Computed values

loss of one O atom from adsorbed RhO(CH2CHCH2) to the Rh(111) surface, leaving Rh(CH2CHCH2)* and O*
functional: rev-vdW-DF2
rhodium-oxygen distance in the activated complex (bond being broken): 2.77 Å
magnitude of the imaginary vibrational wavenumber at the saddle point, slab kept rigid: 23 cm⁻¹
q_Bader(ads) at the TS: -0.50 e
ΔE_ZPE‡ for the forward reaction: -0.01 eV